crystal, system, theory, remark, "log10 of the surface reaction rate constant relative to the adsorbed state, k in s⁻¹, T = 250 °C"
amorphous SiO2 film surface with an areal OH density of 4.1/nm², "reaction O-[C3H9Si]* + MoCp2H2 → O-MoH(C5H5)2* + [C3H9Si]H (MoCp2H2 = bis(cyclopentadienyl)dihydridomolybdenum) at a full inhibitor layer of (dimethylamino)trimethylsilane (bound by SiMe3(NMe2) + H* → SiC3H9* + C2H7N; 2.8 per nm²), less one molecule per cell,, in-plane cell area 1.45 nm², pressure of the gas 10 Pa", transition-state theory on HSE06-D3(BJ)//r2SCAN+rVV10, "not checked against measurements; from a constrained structure, not a true saddle; one patch of a glass that a learned potential made; the slab has a lower form; with estimated vibrations", -20.1
amorphous Si3N4 with 4.3 NH2 and 4.3 NH per nm², "reaction N-H* + Ru(tmm)(CO)3 → N-Ru(CO)3(tmm·H)* (Ru(tmm)(CO)3 = tricarbonyl(trimethylenemethane)ruthenium) at a full inhibitor layer of acetic acid (bound by AcOH + NH2* → C2H3O2* + NH3; 4.3 per nm²), 1.16 nm² cell, gas at 10 Pa", transition-state theory on ωB97M-V//r2SCAN+rVV10, not checked against measurements; its edge-sharing tetrahedra may be unusually reactive; one patch of a glass that a learned potential made; other bonds change too; the slab has a lower form; with estimated vibrations, -14.2
amorphous Al2O3 film surface with an areal OH density of 7.2/nm², "reaction O-[C4H12NSi]* + Ru(EtCp)2 → O-Ru(EtCp)* + [C4H12NSi]EtCp (Ru(EtCp)2 = bis(ethylcyclopentadienyl)ruthenium) at a full inhibitor layer of bis(dimethylamino)dimethylsilane (bound by SiMe2(NMe2)2 + H* → SiC4H12N* + C2H7N; 1.8 per nm²), less one molecule per cell,, in-plane cell area 1.11 nm², pressure of the gas 10 Pa", transition-state theory on ωB97M-V//r2SCAN+rVV10, "not checked against measurements; a higher saddle may lie on the way; from a constrained structure, not a true saddle; one patch of a glass that a learned potential made; the slab has a lower form; with estimated vibrations", -30.3
amorphous HfO2 with 6.7 OH per nm², "reaction [C5H7O2]* + Hf(NMe2)4 → NMe2* + [C5H7O2]Hf(NMe2)3* (Hf(NMe2)4 = tetrakis(dimethylamido)hafnium) at a full inhibitor layer of acetylacetone (enol) (bound by Hacac + OH* → C5H7O2* + H2O; 3.3 per nm²), less one molecule per cell,, 1.19 nm² cell, gas at 10 Pa", transition-state theory on rev-vdW-DF2//r2SCAN+rVV10, "not checked against measurements; from a constrained structure, not a true saddle; one patch of a glass that a learned potential made; the constraint may raise the top; with estimated vibrations", -11.4
bare TiN(100), "reaction Mo(NMe2)4 → C8H23MoN4* + H* (by C-H scission, on the surface's metal atoms; Mo(NMe2)4 = tetrakis(dimethylamido)molybdenum) at a full inhibitor layer of aniline (bound by aniline → C6H6N* + ½ H2; 4.5 per nm²), 1.78 nm² cell, gas at 10 Pa", transition-state theory on rev-vdW-DF2//r2SCAN+rVV10, "not checked against measurements; from a constrained structure, not a true saddle; its electronic state is in doubt; the inhibitors move aside, over an unknown barrier; with estimated vibrations", -34.3
bare W(110) surface, "reaction Hf(NEtMe)4 → Hf(NEtMe)3* + NEtMe* (Hf(NEtMe)4 = tetrakis(ethylmethylamido)hafnium) at a full inhibitor layer of butanal (bound by butanal → C4H7O* + ½ H2; 4.0 per nm²), less one molecule per cell,, in-plane cell area 1.48 nm², pressure of the gas 10 Pa", transition-state theory on optB88-vdW//r2SCAN+rVV10, "not checked against measurements; from a constrained structure, not a true saddle; with estimated vibrations", -26.5
bare Ru(0001) surface, "reaction [C6H5N]H* + HfCp(NMe2)3 → [C6H5N]Hf(C5H5)(NMe2)2* + HNMe2 (HfCp(NMe2)3 = (cyclopentadienyl)tris(dimethylamido)hafnium) at a full inhibitor layer of aniline (bound by aniline → C6H6N* + ½ H2; 1.9 per nm²), in-plane cell area 1.57 nm², pressure of the gas 10 Pa", transition-state theory on rev-vdW-DF2//r2SCAN+rVV10, not checked against measurements; with estimated vibrations, 2.7